Computed values

[r2SCAN+rVV10] hexagonal neodymium(0001)/cubic niobium nitride (100) interface: work of separation = 2.34 J/m2, minimum distance across the interface d_min = 2.45 Å, work function of the film minus that of the substrate = 0.244 eV
[r2SCAN+rVV10] cubic SiGe(110)/perovskite gadolinium scandate (100) interface: work of separation = 1.90 J/m2, minimum distance across the interface d_min = 1.71 Å, interfacial dipole shift = 1.83 eV
[r2SCAN+rVV10] copper(001)/aluminum fluoride (011̄2) stack (remark: this method failed a lab check: a work of adhesion's change between two substrates): work of separation = 0.410 J/m2, work of adhesion (limited to the metal's work of cohesion) = 0.407 J/m2, contact angle (CA) = 143 degrees
[r2SCAN+rVV10] R3m InSe(0001) on F-43m BeS(111)B: work of separation = 0.353 J/m2, minimum distance across the interface d_min = 2.38 Å, interfacial dipole shift = -1.17 eV